{"formula": "Rb2KYF6", "sg": "#225", "xc": "SevenNet-0 (machine-learned potential)", "remark": "without LO-TO splitting", "ω_max(Γ) [1/cm]": 486}
{"formula": "Rb2TlBr3", "sg": "#71", "xc": "PET-OMat-S (machine-learned potential)", "remark": "without LO-TO splitting", "ω_max(Γ) [1/cm]": 89}
{"formula": "Ta3Pb3C4Ge2", "sg": "#25", "xc": "PET-OMAD-S (machine-learned potential)", "remark": "without LO-TO splitting", "ω_max(Γ) [1/cm]": 646}
{"formula": "CoGa2O6", "sg": "Pnnm", "xc": "PET-OMat-S (machine-learned potential)", "remark": "without LO-TO splitting", "ω_max(Γ) [1/cm]": 634}
{"formula": "BaMgAg5P2", "sg": "#123", "xc": "MACE-MPA-0 (machine-learned potential)", "remark": "without LO-TO splitting", "ω_max(Γ) [1/cm]": 247}
{"formula": "Ag4Ru5", "sg": "I4/mmm", "xc": "MACE-MPA-0 (machine-learned potential)", "remark": "without LO-TO splitting", "ω_max(Γ) [1/cm]": 190}
{"formula": "BaCuGa2", "sg": "Cmcm", "xc": "HSE06", "remark": "without LO-TO splitting", "ω_max(Γ) [1/cm]": 200}
{"formula": "CaNaAuGeS4", "sg": "#5", "xc": "PET-OMAD-S+D3(BJ) (machine-learned potential)", "remark": "without LO-TO splitting", "ω_max(Γ) [1/cm]": 414}
{"formula": "ScPt2Hg", "sg": "#123", "xc": "PBEsol", "remark": "without LO-TO splitting", "ω_max(Γ) [1/cm]": 217}
{"formula": "V2PdCu", "sg": "#123", "xc": "PBEsol", "remark": "without LO-TO splitting", "ω_max(Γ) [1/cm]": 264}
{"formula": "Co2NiCu", "sg": "#11", "xc": "EAM (force field)", "remark": "without LO-TO splitting", "ω_max(Γ) [1/cm]": 313}
{"formula": "CoPd5", "sg": "#65", "xc": "PET-OMat-S (machine-learned potential)", "remark": "without LO-TO splitting", "ω_max(Γ) [1/cm]": 211}
{"formula": "Pt2Ge3", "sg": "#194", "xc": "PET-OMat-S (machine-learned potential)", "remark": "without LO-TO splitting", "ω_max(Γ) [1/cm]": 197}
{"formula": "Fe5BPb2", "sg": "#140", "xc": "PBEsol", "remark": "doubtful: it relaxed to a cell whose proportions differ from the given one's by over 8%; without LO-TO splitting", "ω_max(Γ) [1/cm]": 519}
{"formula": "MnB2", "sg": "#191", "xc": "PBEsol", "remark": "not the ground state; without LO-TO splitting", "ω_max(Γ) [1/cm]": 889}
{"formula": "CsTaBr3", "sg": "#194", "xc": "PET-MAD-S 1.6 (machine-learned potential)", "remark": "without LO-TO splitting", "ω_max(Γ) [1/cm]": 184}
{"formula": "C20H10N2", "sg": "#2", "case": "at 1.5 GPa", "xc": "rVV10", "remark": "without LO-TO splitting", "ω_max(Γ) [1/cm]": 3156}
{"formula": "Y6CAs2S3", "sg": "#12", "xc": "MACE-MPA-0 (machine-learned potential)", "remark": "without LO-TO splitting", "ω_max(Γ) [1/cm]": 395}
{"formula": "Nb7Mo", "sg": "#139", "xc": "HSEsol", "remark": "without LO-TO splitting", "ω_max(Γ) [1/cm]": 237}
{"formula": "Mg2HgCdSe4", "sg": "#156", "xc": "MACE-MPA-0 (machine-learned potential)", "remark": "without LO-TO splitting", "ω_max(Γ) [1/cm]": 293}
{"formula": "B2PAs", "sg": "#160", "case": "-1.2% biaxial strain in the (10-10) plane", "xc": "PBEsol", "remark": "without LO-TO splitting", "ω_max(Γ) [1/cm]": 797}
{"formula": "YPt4Ag", "sg": "#216", "xc": "PET-OMat-S (machine-learned potential)", "remark": "without LO-TO splitting", "ω_max(Γ) [1/cm]": 239}
{"formula": "PdCoNiSi6", "sg": "Imm2", "xc": "MACE-MPA-0 (machine-learned potential)", "remark": "without LO-TO splitting", "ω_max(Γ) [1/cm]": 355}
{"formula": "Pd6CoNi2Sn3", "sg": "#12", "xc": "MACE-MPA-0 (machine-learned potential)", "remark": "without LO-TO splitting", "ω_max(Γ) [1/cm]": 210}
{"formula": "In2TeO6", "sg": "Cmce", "xc": "MACE-MPA-0+D3(BJ) (machine-learned potential)", "remark": "without LO-TO splitting", "ω_max(Γ) [1/cm]": 755}
{"formula": "CdHg2Se3", "sg": "#22", "xc": "PET-OMAD-S (machine-learned potential)", "remark": "doubtful: it relaxed to a cell whose proportions differ from the given one's by over 8%; without LO-TO splitting", "ω_max(Γ) [1/cm]": 141}
{"formula": "CsAgCdSe2", "sg": "#119", "xc": "PBEsol", "remark": "without LO-TO splitting", "ω_max(Γ) [1/cm]": 162}
{"formula": "LiAlS2", "sg": "#160", "xc": "LDA", "remark": "without LO-TO splitting", "ω_max(Γ) [1/cm]": 509}
{"formula": "Hg2Cd3SSe4", "sg": "#160", "xc": "Stillinger-Weber (force field)", "remark": "without LO-TO splitting", "ω_max(Γ) [1/cm]": 340}
{"formula": "MgZrRhIn", "sg": "F-43m", "xc": "optB86b-vdW", "remark": "without LO-TO splitting", "ω_max(Γ) [1/cm]": 292}
{"formula": "Cd4AgAl3", "sg": "#123", "xc": "HSE06", "remark": "without LO-TO splitting", "ω_max(Γ) [1/cm]": 206}
{"formula": "IrTeBr", "sg": "#59", "xc": "rVV10", "remark": "without LO-TO splitting", "ω_max(Γ) [1/cm]": 191}